With PBE+D3(BJ), we obtain for S6 Ta2 W1 (space group Cm) an average interlayer spacing of 5.927 angstrom.
Calculations on an atomically thin sheet of hexagonal GaTe (space group P6_3/mmc) (2 layers) with r2SCAN+D3(BJ) (remark: doubtful) yield an average interlayer spacing of 8.498 angstrom.
Calculations on S2 Se2 Sn1 Ti1 (space group Pm) with PBE+D3(BJ) yield an average interlayer spacing of 5.875 angstrom.
Calculations on Ge1 P1 (space group C2/m) with PBE+D3(BJ) yield an average interlayer spacing of 5.955 angstrom.